{"formula": "Ta4Co7Cu", "sg": "C2/m", "xc": "MACE-MPA-0 (machine-learned potential)", "lowest zone-center optical phonon frequency (negative if imaginary) [1/cm]": 49.42}
{"formula": "L12 Fe3Pt", "sg": "Pm-3m", "case": "at 12 GPa", "xc": "PBE", "lowest zone-center optical phonon frequency (negative if imaginary) [1/cm]": 148.3}
{"formula": "ordered Cd0.5Zn0.5Se", "sg": "R3m", "case": "+1% biaxial strain parallel to (0001)", "xc": "PET-OMAD-S+D3(BJ) (machine-learned potential)", "lowest zone-center optical phonon frequency (negative if imaginary) [1/cm]": 39.18}
{"formula": "HO2Sc", "sg": "Cmc2_1", "case": "external pressure of 2 GPa", "xc": "rev-vdW-DF2", "lowest zone-center optical phonon frequency (negative if imaginary) [1/cm]": 171.3}